When BaSrTi2O6 (R3m) is calculated with MACE-MPA-0 (machine-learned potential) (remark: without LO-TO splitting), the top zone-centre optical mode is 790 cm^-1.